Formula, Case, Theory, Remark, Result
clean copper (111) surface, "reaction SiH2(NEt2)2 → C8H21N2Si* + H* (by C-H scission; SiH2(NEt2)2 = bis(diethylamino)silane) at a full inhibitor layer of butanethiol (bound by BuSH → C4H9S* + ½ H2; 6.1 per nm²), 1.48 nm² slab cell, gas phase at 10 Pa", transition-state theory on r2SCAN+rVV10, "not checked against measurements; a surface atom is drawn up, over an unknown barrier; from a constrained structure, not a true saddle; the final products' energy is unknown; with estimated vibrations", "log₁₀ of the net reaction rate per surface site (s⁻¹) at 150 °C, side reactions ignored -38.2; log₁₀ of the net reaction rate per surface site (s⁻¹) at 250 °C, side reactions ignored -31.4; log₁₀ of the net reaction rate per surface site (s⁻¹) at 350 °C, side reactions ignored -26.8"
"amorphous WO3 with 4.1 OH per nm² (a model of tungsten's native oxide), carrying the product of O-H* + Ru(acac)2(CO)2 → O-Ru(acac)(CO)2* + Hacac", "reaction Ru(acac)(CO)2* + H2 → RuH(CO)2* + Hacac, 1.46 nm² slab cell, gas phase at 10 Pa", transition-state theory on HSE06-D3(BJ)//r2SCAN+rVV10, not checked against measurements; a lower path may exist; one patch of a glass that a learned potential made; the precursor's own reaction is doubtful, "log₁₀ of the net reaction rate per surface site (s⁻¹) at 150 °C, side reactions ignored -12.4; log₁₀ of the net reaction rate per surface site (s⁻¹) at 250 °C, side reactions ignored -9.6; log₁₀ of the net reaction rate per surface site (s⁻¹) at 350 °C, side reactions ignored -7.7; log₁₀ of the net reaction rate per surface site (s⁻¹) at 450 °C, side reactions ignored -6.4"